Q: What does DFT-r2SCAN give for arsenic at a substitutional copper site at the extrinsic stacking fault on the (111) plane in copper (space group Fm-3m)?
A: The QTAIM charge of As in the site adjacent to the fault plane is -0.38 e, the nearest-neighbour distance of As at the site closest to the fault plane is 2.56 Å, the QTAIM charge of As at a site remote from the fault is -0.38 e, the shortest bond length of As in the bulk-like region away from the fault is 2.561 Å and the ΔV_rel at a site remote from the fault plane is 5.1 Å³.

Task: estimate the r2SCAN+rVV10 result for a full inhibitor layer of aniline (bound by aniline + OH* → C6H6N* + H2O) on amorphous Al2O3 surface bearing 7.2 OH groups per nm² (supercell area 1.11 nm², surface density 4.5 molecules per nm²) (remark: one patch of a glass that a learned potential made; the full layer is unfavourable at 200 °C and 100 Pa; the slab has a lower form).
Answer: maximum gap diameter in the layer after loss of its most weakly bound molecule 2.7 Å, surface coverage θ from the molecules' van der Waals radii 0.94, diameter of the largest gap in the layer 1.5 Å and mean h_top of the molecules, measured from the surface 4.5 Å

Task: estimate the LAK on r2SCAN geometries result for an O atom (bonded to 3 Ga and 1 Zn; to 2 Ga and 1 Zn without the defect; 3.02 Å from the defect) at an O vacancy holding one H (charge -1; as H on metal; the missing O was bonded to 3 Ga; nearest metals Ga at 1.4 Å, Ga at 1.6 Å, Ga at 2.2 Å, Ga at 3.4 Å and Zn at 3.4 Å) in gallium zinc oxide (amorphous, 2 Ga per 1 Zn) (remark: such values missed their lab check; a learned potential made the glass; metals trap two of the electrons, and in HSE06 such forms are almost never as stable as charge +1; the sign means little, as η is near 1).
Answer: ¹⁷O quadrupole coupling constant (C_Q) -2.97 MHz

Task: estimate the r2SCAN+rVV10 result for CoCp(CO)2 adsorbed on Si(100)-(2×1), with one OH and one H on each dimer, and every OH on the same side of the row (0.85 intact molecules per nm²) (remark: not checked against measurements).
Answer: electronic adsorption energy ΔE_ads, exothermic negative -0.60 eV

Task: estimate the r2SCAN+rVV10 result for the reaction AlMe3 → AlMe2* + Me* (AlMe3 = trimethylaluminium) at a full inhibitor layer of butanethiol (bound by BuSH → C4H9S* + ½ H2; 5.7 per nm²) on Ru (0001), bare (1.57 nm² surface unit cell) (remark: the inhibitors move aside, over an unknown barrier).
Answer: atoms-in-molecules (AIM) charge of the reacting Al atom at the transition state 2.25 e and atoms-in-molecules (AIM) charge of the reacting C atom at the transition state -0.30 e

Q: What does CCSD(T)//ωB97X-D3(BJ) give for the gas-phase ion-pair formation e⁻ + AlMeI → AlI⁺ + CH3⁻ + e⁻ (remark: not checked against measurements)?
A: The thermodynamic threshold energy at 0 K is 10.16 eV.

Task: estimate the r2SCAN+rVV10 result for an inhibitor layer of acetic acid (bound by AcOH + OH* → C2H3O2* + H2O) on hydroxylated ZrO2(-111) in the monoclinic phase, with 4.5 bridging OH/nm² (supercell area 1.33 nm², surface density 0.8 molecules per nm²).
Answer: slab HOMO energy vs. vacuum -6.30 eV and vacuum-referenced conduction band minimum (CBM) of the slab -1.88 eV

Task: estimate the RPBE//rev-vdW-DF2 result for the reaction Ti(NH2)Cl2* → TiCl2* + NH2* on N/Ti-terminated TiN(100).
Answer: energy barrier for the surface reaction from the adsorbed initial state 1.32 eV